Calculated properties

Compound  System  Theory  Remark  Result
InGaZnO4 (space group R3m) with 6.25% Sn substitution on the In sublattice (7.7×10²⁰ cm⁻³)  crystal with Ga and Zn in separate layers, periodic array of neutral dopants, at the undoped r2SCAN lattice, site symmetry 3m  r²SCAN  not checked against measurements  ⟨dNN⟩ around Sn 2.102 Å; distance from Sn to its closest neighboring atom 2.098 Å; max. Sn NN distance 2.105 Å; displacement of the Sn atom from its ideal lattice site 0.01 Å; mean bond distance between the atom to be replaced and its first neighbours in the perfect host crystal 2.188 Å
SiGe:Sn (F-43m, N_Sn = 2.2×10²⁰ cm⁻³, 0.926% of Ge sites)  ordered alloy, periodic array of neutral dopants, at the undoped r2SCAN lattice, site symmetry -43m  r²SCAN  not checked against measurements  ⟨dNN⟩ around Sn 2.538 Å; displacement of the Sn atom from its ideal lattice site 0.00 Å; mean bond distance between the atom to be replaced and its first neighbours in the perfect host crystal 2.402 Å